| compound | case | method | maximum atomic displacement in the slab as the TiF$_{2}$ clears the surface [Å] |
|---|---|---|---|
| TiN(100) with each replaced N exchanged for 3 F, 1.4 per nm², starting from the bare surface | recoil ejection of TiF2 from the surface, kick along the outward normal to the group TiF2 as a whole with ligands that it shared with its neighbours, which has 4 Ti-N and 4 F-Ti bonds to the surface and whose Ti lies 1.79 Å below the highest atom, 0.71 nm² cell at 0 K, one trajectory after a recoil of 9.158 eV | r2SCAN molecular dynamics | 0.25 |